Calculated properties

With DD-PBE0 on HSE06 geometries, we obtain for the vacancy–vacancy complex (V(O)–V(O)) in bixbyite yttria (charge -1, spin 1/2, about C2 symmetry, nucleus: Y with 5 O at 2.23 to 2.33 Å, 3.56 Å from the atom with the most spin, mean of 2 alike) (remark: hardly checked against measurements for such a metal; the orbital term is left out, and may be large; the isotropic part lacks core polarization) an A_iso(⁸⁹Y) of 5.52 MHz and an anisotropic ⁸⁹Y hyperfine parameter b (A∥ = a + 2b) of 0.66 MHz.